Calculated properties

With ωB97X-D3(BJ), we obtain for gaseous Fe(C6H6)(C4H6)⁻ (doublet, anion of: (benzene)(butadiene)iron) (remark: the ion is at best metastable) a shortest Fe-C distance (center to ligand) of 2.002 Å, a longest Fe-C distance (center to ligand) of 2.844 Å and a C4H6-Fe-C6H6 angle of 165 degrees.